PBE0-D3(BJ)//ωB97X-D3(BJ) predicts that the gas-phase reaction Hf(N(CH3)2)3Cp + C6H5OH → Hf(OC6H5)(N(CH3)2)3 + CpH (second reactant: a molecular model of a phenolic hydroxyl; surface modeled: an oxidised carbon mask, or a resist) (remark: not checked against measurements) has an activation enthalpy at 298 K (from separated reactants, singlet path) of 40.9 kJ/mol.

PBE0-D3(BJ)//ωB97X-D3(BJ) gives the gas-phase silylation CoCp(CO)2 + SiH4 → Co(SiH3)(CO)2 + CpH (remark: not checked against measurements; the saddle lies below the separated products) an activation enthalpy at 298 K (from separated reactants, triplet path) of 143.8 kJ/mol.

PBE0-D3(BJ) gives the gas-phase reaction Si2Cl6 + H2O → SiCl3(OH) + SiHCl3 (remark: not checked against measurements; the barrier from the reactants' complex may be much higher) an activation enthalpy at 298 K (one step, from separated reactants) of 141.6 kJ/mol and an activation entropy at 298 K and 1 bar (one step, from separated reactants) of -137 J/(mol K).

r²SCAN-D4//ωB97X-D3(BJ) gives the gas-phase silylation reaction InCl₃ + SiHCl₃ → In(SiCl₃)Cl₂ + HCl (remark: not checked against measurements) an activation enthalpy at 298 K (from separated reactants, singlet path) of 125.4 kJ/mol.

r²SCAN-D4//PBE0-D3(BJ) gives the gas-phase reaction SnH3(SiMe3) → SnH2 + SiHMe3 (remark: not checked against measurements) an activation enthalpy at 298 K (one step) of 112.6 kJ/mol.

CCSD(T)//PBE0-D3(BJ) predicts that the gas-phase reaction Zr(NMe2)3(OiPr) → Zr(NMe2)3(OH) + propene (remark: not checked against measurements) has an activation enthalpy at 298 K (one step) of 274.1 kJ/mol.

ωB97M(2)//PBE0-D3(BJ) gives the gas-phase reaction Hf(NMe2)3(NEt2) → HfH(NMe2)3 + EtN=CHMe (remark: not checked against measurements; the saddle lies below the separated products) an activation enthalpy at 298 K (one step) of 156.5 kJ/mol.

ωB97M-V//PBE0-D3(BJ) gives the gas-phase reaction SbH2(OiPr) → SbH2(OH) + propene (remark: not checked against measurements) an activation enthalpy at 298 K (one step) of 249.3 kJ/mol, a Gibbs energy of activation at 298 K and 1 bar (one step) of 247 kJ/mol, a Gibbs energy of activation at 500 K and 1 bar (one step) of 245 kJ/mol and a Gibbs energy of activation at 700 K and 1 bar (one step) of 243 kJ/mol.

r²SCAN-D4//ωB97X-D3(BJ) gives the gas-phase reaction Hf(MeCp)2(CH3)2 + Si(NH2)4 → Hf(NHSi(NH2)3)(MeCp)2(CH3) + CH4 (second reactant: a molecular model of an amino group; surface modeled: silicon nitride) (remark: not checked against measurements) an activation enthalpy at 298 K (from separated reactants, singlet path) of 53.6 kJ/mol.

ωB97M(2)//PBE0-D3(BJ) predicts that the gas-phase reaction AuMe3(PMe3) + H2O → AuMe2(OH)(PMe3) + CH4 (remark: not checked against measurements; the barrier from the reactants' complex may be much higher) has an activation enthalpy at 298 K (one step, from separated reactants) of 133.7 kJ/mol.

r²SCAN-D4//PBE0-D3(BJ) predicts that the gas-phase reaction La(OMe)3 → LaH(OMe)2 + HCHO (remark: not checked against measurements; the saddle lies below the separated products; a lower saddle may have been missed) has an activation enthalpy at 298 K (one step) of 208.1 kJ/mol.

r²SCAN-D4//ωB97X-D3(BJ) gives the gas-phase reaction Si(CH3)3(OCH3) + SiF(OSiH3)3 → SiF(CH3)3 + Si(OCH3)(OSiH3)3 (second reactant: a molecular model of a fluoride; surface modeled: silica) (remark: not checked against measurements) an activation enthalpy at 298 K (from separated reactants, singlet path) of 88.7 kJ/mol.

CCSD(T)//ωB97X-D3(BJ) (ωB97X-V for some structures) gives oxygen atom transfer between Ru(C₆H₆) and N₂O to give RuO(C₆H₆) and N₂ in the gas phase (remark: the same calculation in ωB97M-V missed its lab check on activation energies; its basis overbinds saddles with such heavy atoms, so the barrier is probably too low) an activation enthalpy at 298 K (from separated reactants, singlet path) of -35.6 kJ/mol.

CCSD(T)//ωB97X-D3(BJ) predicts that the gas-phase oxidative addition Ru(CO)4 + NH3 → RuH(NH2)(CO)4 (remark: the same calculation in ωB97M-V missed its lab check on activation energies; its basis overbinds saddles with such heavy atoms, so the barrier is probably too low) has an activation enthalpy at 298 K (from separated reactants, singlet path) of 75.1 kJ/mol.

PW6B95-D3(BJ)//ωB97X-D3(BJ) gives the gas-phase silylation Ru(dmpd)2 + SiH4 → Ru(SiH3)(dmpd) + Hdmpd (Hdmpd: 2,4-dimethyl-1,3-pentadiene, dmpd: 2,4-dimethylpentadienyl) (remark: not checked against measurements; the saddle lies below the separated products; part of the path wasn't followed, so the barrier may be higher) an activation enthalpy at 298 K (from separated reactants, singlet path) of 64.5 kJ/mol.

ωB97M-V//PBE0-D3(BJ) gives the gas-phase reaction SnH3(OiPr) → SnH4 + Me2CO (remark: not checked against measurements) an activation enthalpy at 298 K (one step) of 204.3 kJ/mol, a Gibbs energy of activation at 298 K and 1 bar (one step) of 208 kJ/mol, a Gibbs energy of activation at 500 K and 1 bar (one step) of 210 kJ/mol and a Gibbs energy of activation at 700 K and 1 bar (one step) of 211 kJ/mol.

ωB97M(2)//PBE0-D3(BJ) predicts that the gas-phase reaction Ir(C5Me5)(chd) + NH3 → Ir(NH2)(chd) + C5Me5H (chd: 1,3-cyclohexadiene) (remark: not checked against measurements; the saddle lies below the separated products; the barrier from the reactants' complex may be much higher) has an activation enthalpy at 298 K (one step, from separated reactants) of 186.8 kJ/mol.

PBE0-D3(BJ)//ωB97X-D3(BJ) gives the gas-phase abstraction Ni(tmeda)Cl2 + CH3 → Ni(tmeda)Cl + CH3Cl (tmeda: tetramethylethylenediamine) (remark: the same calculation in ωB97M-V missed its lab check on activation energies; spin-contaminated; a far lower saddle may exist) an activation enthalpy at 298 K (from separated reactants, doublet path) of 61.4 kJ/mol.

ωB97M-V//PBE0-D3(BJ) gives the gas-phase reaction ZnF2 + NH3 → ZnF(NH2) + HF (remark: not checked against measurements; the saddle lies below the separated products; the reactants first form a complex; the barrier from the reactants' complex may be much higher) an activation enthalpy at 298 K (one step, from separated reactants) of -9.2 kJ/mol, a Gibbs energy of activation at 298 K and 1 bar (one step, from separated reactants) of 29 kJ/mol, a Gibbs energy of activation at 500 K and 1 bar (one step, from separated reactants) of 56 kJ/mol and a Gibbs energy of activation at 700 K and 1 bar (one step, from separated reactants) of 82 kJ/mol.

r²SCAN-D4//ωB97X-D3(BJ) predicts that the gas-phase reaction SiCl3(CH2CH2CH3) + Si(OH)(OSiH3)3 → SiCl2(OH)(CH2CH2CH3) + SiCl(OSiH3)3 (second reactant: a molecular model of a lone silanol; surface modeled: silica) (remark: not checked against measurements; part of the path wasn't followed, so the barrier may be higher; a lower saddle may exist) has an activation enthalpy at 298 K (from separated reactants, singlet path) of 78.4 kJ/mol.

PW6B95-D3(BJ)//ωB97X-D3(BJ) gives the gas-phase reaction CoCp(CO) + Si(OH)2(OSiH3)2 → CoH(OSi(OH)(OSiH3)2)Cp(CO) (second reactant: a molecular model of a geminal silanol; surface modeled: silica) (remark: not checked against measurements) an activation enthalpy at 298 K (from separated reactants, singlet path) of 86.8 kJ/mol.

ωB97M-V//ωB97X-D3(BJ) gives the gas-phase oxidative addition Ir(CH2CHCH2)(CO)2 + Si2H6 → Ir(CH2CHCH2)(SiH3)2(CO)2 (remark: this method missed its lab check on activation energies) an activation enthalpy at 298 K (from separated reactants, singlet path) of 23.8 kJ/mol.

rev-vdW-DF2//PBE0-D3(BJ) gives the gas-phase reaction Zr(N(CH3)2)3Cp → ZrH(N(CH3)2)2Cp + CH3NCH2 (remark: the same calculation in ωB97M-V missed its lab check on main-group barriers) an activation enthalpy at 298 K (one step) of 172.8 kJ/mol.

PBE0-D3(BJ) gives the gas-phase reaction BH2(NH2) → BH + NH3 (remark: not checked against measurements; the saddle lies below the separated products) an activation enthalpy at 298 K (one step) of 449.0 kJ/mol and an activation entropy at 298 K and 1 bar (one step) of 12 J/(mol K).